- AgPb2BrCl4 (C2/m, #12): r2SCAN + SOC magnitude of the valence-band spin splitting 0.00 meV, linear spin-splitting coefficient for holes 0.00 eV Å, CB spin splitting 0.00 meV, conduction-band spin-splitting coefficient α 0.00 eV Å
- Li6Ir2O7 (P-1, #2): r2SCAN + SOC magnitude of the valence-band spin splitting 0.00 meV, linear spin-splitting coefficient for holes 0.00 eV Å, CB spin splitting 0.00 meV, conduction-band spin-splitting coefficient α 0.00 eV Å